First-principles data

1. bixbyite In₂O₃ (#206), sodium substituting for indium (NaIn), charge -1, spin 1/2, on the In site with 6 O at a mean 2.18 Å, about C1 symmetry, nucleus: O with 4 In at 2.17 to 2.24 Å, 2.68 Å from the atom with the most spin: HSE (remark: this charge is never the stable one) integrated p spin density inside the atomic PAW sphere 0.060 electrons
2. Mo (#229), Mo-site Re impurity at the screw dislocation (b = 1/2⟨111⟩), dislocation with b = 1/2⟨111⟩ lying along ⟨111⟩, defect–image distance 8.1 Å along the line: GGA-PBEsol distance between Re and its closest neighboring atom in the bulk 2.7 Å, Löwdin charge of Re in the bulk 0.18 e
3. N_O defect in a-Ga-Zn-O (Ga/Zn = 1/5), in place of an O atom that was bonded to Ga at 1.80 and 1.82 Å and Zn at 1.96 Å, Fermi level at the bottom of the conduction band, with 1/2 N₂ and 1/2 O₂ as references: HSE06 (relaxed in HSE06) (remark: a learned potential made the glass; not checked against measurements, and a related check on crystals missed; one site in one model) E_form, charge state 0 4.61 eV, E_form, charge state -1 3.92 eV
4. otherwise H-passivated Si(001)-2×1 surface, reaction Si3H8(g) → Si2H5* + SiH3* (dissociative adsorption; Si2H5 goes to the Si atom and SiH3 to the Ge atom) at neighbouring atoms of two dimers in one row (bare Si and bare Ge), surface supercell of 2.36 nm²: transition-state theory on HSE06-D3(BJ)//r²SCAN+rVV10 (remark: r2SCAN+rVV10 missed its lab check on barriers; a lower path may exist) log10 k_ads→TS (k in s⁻¹) at 800 °C 10.3, log10 k_ads→TS (k in s⁻¹) at 1000 °C 10.5
5. tetragonal (P42/nmc) phase of Hf₀.₅Zr₀.₅O₂ doped with Ga on 6.25% of cation sites, with 1.56% of the O sites vacant for charge compensation, -1% biaxial strain relative to the polar phase's (001) plane, lowest-energy orientation for this phase, one Hf₁₅Zr₁₅Ga₂O₆₃ SQS cell: LDA (remark: the same calculation in r2SCAN+rVV10 missed its lab check; linear only in small fields) orientationally averaged static dielectric constant, clamped cell 38.1, out-of-plane static permittivity at fixed strain, fourfold axis in plane 48.7, lowest principal low-frequency permittivity at constant strain, electronic plus ionic 19.5, middle principal static relative permittivity at fixed strain 46.0, maximum principal static dielectric constant, strain-clamped 48.8
6. O interstitial in amorphous In-Ga-Zn-O (In:Ga:Zn = 1:1:2), at a site where it rests at charge 0 as a peroxide ion, with O bonded to In at 2.17 Å, Zn at 2.25 Å, In at 2.31 Å, and O bonded to Zn at 1.95 Å, In at 2.12 Å: HISS (remark: a learned potential made the glass; not checked against measurements, and a related check on crystals missed; one site in one model) (0/-2) level's depth below the conduction band minimum 1.66 eV, (0/-2) level relative to the valence band maximum 1.71 eV
7. Si2N2O (Cmc21), B on Si's site next to interstitial H, charge 0, C1 symmetry, local vibrational mode: the highest of 2, mainly a stretch of O-H: RPBE at r²SCAN's lattice harmonic wavenumber ν̃ 3724 1/cm
8. bare W(110), F atom (bonded to 2 W of the surface) of reacted NF3 (split into N (on W) and 3 × F (on W)), coverage 0.88 per nm²: PBEsol ΔSCF on r²SCAN+rVV10 geometries (remark: its lab check passed, but had no case like this; other products may be lower) F 1s binding energy (referenced to the Fermi level, calibrated to one measured line) 684.42 eV